formula; space group; case; functional; remark; result
monoclinic Ga2O3; -; O-site C, on the O site with 3 Ga neighbours at a mean 1.91 Å, net spin 0 μB at charge +4 and 1 μB at charge +3, in a metastable form at charge +4; r2SCAN; "it has rearranged away from the named sites; one charge is never the lowest (negative U); an unsure charge correction; from an extrapolated curve; such barriers missed their lab check, and real ones can be far lower"; "classical electron-capture energy barrier from the crossing of the configuration-coordinate curves, initial charge +4 0.02 eV; Marcus electron-capture barrier, q = +4 0.02 eV"
MIM structure with a monoclinic ZrO2(010) dielectric, TiN(001) electrodes and 5.5 × 10¹⁴ cm⁻² of excess O; -; model's only Ti atom bonded to four N and three O in the electrode in a stack; PBEsol on r2SCAN geometries; "atoms' shifts narrowly missed their lab check; one small model of the interface"; initial-state Ti 2p CLS vs. the electrode-interior average 1.30 eV
amorphous Si3N4 with 4.3 F and 4.3 NH per nm²; -; "surface Si atom (bonded to 4 N; 3.0 Å below the surface's top heavy atom; one of 7 alike)"; PBEsol ΔSCF on r2SCAN+rVV10 geometries; "its lab check passed, but had no case like this; one small patch, and a learned potential made the glass; the surface is metastable, as it has a lower form"; Si 2p3/2 binding energy (referenced to the vacuum level, calibrated to one measured line) 106.87 eV
bare Mo(110); -; "B atom (in BCl; bonded to Cl, and to 4 Mo of the surface) of reacted BCl3 (split into BCl (on Mo) and 2 × Cl (on Mo)), coverage 0.89 per nm²"; r2SCAN+rVV10; other products may be lower; "bond distance R(B–Cl) 1.77 Å; shortest B–Mo_surf bond distance 2.19 Å; longest B–Mo(surf) bond length 2.58 Å; height z (z = 0 at the top heavy atom of the adsorbate-free surface) 1.5 Å"
a-HfO2; -; one Kr atom, at one cell's lowest site, centred 0.72 Å from the nearest atom of the undisturbed glass, closest contact Kr to O 2.62 Å; rev-vdW-DF2 on r2SCAN+rVV10 geometries; "not checked against measurements; a learned potential made the glass; bonds of the glass change"; gas insertion energy E_ins (w.r.t. the free gas, negative for binding) 2.23 eV
bare Ag(111); -; ordered monolayer of the phosphonic acid C12H27O3P (R-PO(OH)2 → RPO3H* + ½ H2, R = dodecyl); optB88-vdW on rev-vdW-DF2 geometries; "not checked against measurements; a small difference, which magnifies errors"; "grafting energy per additional molecule between grafting densities of 3.47 and 3.97 nm⁻² (negative = favourable) -2.8 eV; grafting energy per additional molecule between grafting densities of 3.97 and 4.63 nm⁻² (negative = favourable) -2.4 eV"
unpassivated, adsorbate-free Ge(001) surface, 2×1; -; "reaction SiH3CH3(g) → SiH2CH3* + H* (dissociative adsorption; SiH2CH3 goes to the Sn atom and H to the Ge atom) at neighbouring atoms of two dimers in one row (bare Ge and bare Sn), 2.56 nm² cell"; r2SCAN+rVV10; not checked against measurements; "precursor-state adsorption energy before reaction (negative = bound) -0.49 eV; reaction energy from separated reactants to product -1.06 eV"
MoOCl4 adsorbed on the Si-terminated Mo3Si(110) surface; -; -; detailed balance with unit sticking on optB88-vdW//rev-vdW-DF2; the same calculation in rev-vdW-DF2 missed its lab check on binding energies; "log10(kd/s⁻¹) for desorption at 200 °C -18.3; log10(kd/s⁻¹) for desorption at 300 °C -12.0; log10(kd/s⁻¹) for desorption at 400 °C -7.6"
Al3Sc; Pm-3m; interstitial H, another low site, H next to 3 Al and 1 Sc, 1.72 Å from the nearest ideal Al site; r2SCAN; -; "energy quantum of the softest of the three localised hydrogen vibrations with the host held fixed 121 meV; second-lowest of the three local vibrational mode energies of H (host atoms fixed) 121 meV; vibrational quantum hν of H in a rigid host (stiffest of three modes) 154 meV"
(110) rs-MgO/rs-BeO SL; -; 2 and 2 cation planes in turn, stress-free, space group P1; r2SCAN+rVV10; "not checked against measurements; the rock-salt cell is probably only metastable"; theoretical band-gap energy 5.52 eV
clean TiN(100); -; inhibitor layer of imidazole (bound by imidazole → C3H3N2* + ½ H2), 1.78 nm² cell; optB88-vdW//r2SCAN+rVV10; r2SCAN+rVV10 missed its lab check on layers' densities and losses; "ΔE_rxn per added molecule, 0 → 0.6 nm⁻² -1.20 eV; ΔE_rxn per added molecule, 0.6 → 1.1 nm⁻² -1.24 eV; ΔE_rxn per added molecule, 1.1 → 1.7 nm⁻² -1.27 eV; ΔE_rxn per added molecule, 1.7 → 2.2 nm⁻² -1.08 eV; ΔE_rxn per added molecule, 2.2 → 3.4 nm⁻² -0.90 eV; ΔE_rxn per added molecule, 3.4 → 3.9 nm⁻² -1.00 eV"
tetragonal GeO2; -; Ge monovacancy, charge -3, spin 1/2, about C1 symmetry, nucleus: O with 2 Ge at 1.77 Å, 2.78 Å from the atom with the most spin; HSE06; -; site-projected net spin of p character (PAW sphere) 0.013 electrons
Pca2₁ ZrO2 with Ca on 6.25% and W on 6.25% of the cation sites; -; stress-free, one quasi-random Zr28Ca2W2O64 cell, single domain, axis 1 the long one and 3 along the polarization as counted from fluorite; PBEsol; not checked against measurements; "C11 326 GPa; C22 351 GPa; C33 342 GPa; C23 118 GPa; C13 101 GPa; C12 128 GPa"
the gas-phase dissociative electron attachment e⁻ + SiHEt3 → SiHEt2⁻ + C2H5; -; -; PBE0-D3(BJ)//ωB97X-D3(BJ); not checked against measurements; 0 K thermochemical limit for the reaction 2.62 eV
amorphous InGaZnO4; -; "In atom (bonded to 5 O; 3.88 Å from the defect) at an O vacancy (charge +2; the missing O was bonded to 1 Ga and 3 Zn; nearest metals Zn at 2.1 Å, Zn at 2.6 Å, Zn at 2.7 Å, Ga at 2.9 Å and In at 3.5 Å)"; HSE06 on r2SCAN geometries; "such values missed their lab check, which had only other elements; a learned potential made the glass"; nuclear quadrupole interaction constant C_Q(¹¹⁵In) 285 MHz
F-containing a-Al2O3 with 7.2 HF/nm² adsorbed (rearranged structure); -; removal of one surface atom as AlF3(g), 1.11 nm² cell; r2SCAN+rVV10; "not checked against measurements; a rebuilt layer, which a real surface needn't reach; an upper bound; one patch of a glass that a learned potential made"; removal energy at the easiest site found, with any ligands taken from the surface 3.90 eV